Calculated properties

Calculations on the (110) surface of Co5InAl4 (space group P4/mmm) (8.0 Å film) with rVV10 (remark: doubtful: it includes the strain energy of another functional's geometry) yield a surface energy per unit area of 2.0 J m⁻². With LDA, we obtain for the monoclinic RbHgF2Br(110) surface (space group P21/m) (d_slab = 7.8 Å) (remark: doubtful: it includes the strain energy of another functional's geometry) a surface energy per unit area of 0.2 J m⁻². Calculations on the cubic TiTaW2(110) surface (space group F-43m) (d_slab = 9.0 Å) with N12 yield a vacuum work function of 4.4 eV. Calculations on Ag6InAl (space group R-3) with MACE-MPA-0 (machine-learned potential) (remark: without LO-TO splitting) yield a highest optical phonon frequency at Γ of 212 1/cm.